Calculated properties

According to PBEsol on HSE06 geometries, Bi on In's site in bixbyite In2O3 in Ia-3 (charge +1, spin 1/2, on the In site with 6 O at a mean 2.19 Å, about C2 symmetry, nucleus: In with 6 O at 2.15 to 2.20 Å, 3.89 Å from the atom with the most spin, mean of 2 alike) (remark: the isotropic part lacks core polarization) has a Fermi contact hyperfine parameter a of ¹¹⁵In of 42.0 MHz and an axial component of the ¹¹⁵In hyperfine tensor, (A∥ − a_iso)/2 of 1.20 MHz.